1. Al8NiCoRh6 in I4/mmm, +3% biaxial strain parallel to (001), zero out-of-plane strain: HSE06 DOS within ~0.4 eV of EF 0.253 states/eV per atom, E(ε) − E(0) 32.94 meV/atom, mean biaxial stress (tension positive) 12.82 GPa
2. Al6Ga2N4Sb3As in Cm, +4.5% axial strain along [010] at fixed cross-section: optB88-vdW DOS within ~0.4 eV of EF 0.168 states/eV per atom